First-principles data

| crystal | symmetry | system | method | change in volume [%] |
|---|---|---|---|---|
| rhombohedral ordered Ga0.4Al0.6P | R3m, rhombohedral | under 2 GPa | DFT (r2SCAN) | -2.117 |
| Al2CO | R-3m | at 6 GPa | DFT (r2SCAN) | -2.725 |
| monoclinic Ga2HgS2Se2 | C2, monoclinic | under 2 GPa | DFT (r2SCAN) | -4.346 |
| tetragonal ordered Sn0.5Ge0.25Si0.25 | P-4m2, tetragonal | under 8 GPa | DFT (r2SCAN) | -9.966 |
| Ga2GeSe | I-42d | at 8 GPa | hybrid DFT (HSE06) | -10.20 |
| trigonal ordered Hf0.75Ti0.25P | P3m1, trigonal | under 5 GPa | DFT (r2SCAN) | -3.127 |
| Zn2SiO4 | I-42d | at 3 GPa | DFT (r2SCAN) | -1.926 |
| chalcopyrite magnesium germanium arsenide | - | under 1.5 GPa | hybrid DFT (HSE06) | -2.362 |
| rhombohedral Sn2Pb3S3Se2 | R3m, rhombohedral | under 1 GPa | DFT (r2SCAN) | -1.776 |
| trigonal PbCsO6I | P312, trigonal | under 10 GPa | DFT (r2SCAN) | -15.78 |
| 8H-zinc sulfide | - | under 12 GPa | DFT (r2SCAN) | -11.15 |
| tetragonal In3AuAs2Te2 | P-4m2, tetragonal | under 4 GPa | DFT (r2SCAN) | -6.264 |
| tetragonal AlBN2 | P-4m2, tetragonal | under 2.5 GPa | DFT (r2SCAN) | -0.889 |
| tetragonal NbHfO4 | I-4m2, tetragonal | under 12 GPa | DFT (r2SCAN) | -6.814 |
| CaIn2TiO6 | R3 | at 9 GPa | DFT (r2SCAN) | -4.907 |
| Ba2Cu2CoO2S2 | I4/mmm | at 3 GPa | DFT (PBEsol) | -3.137 |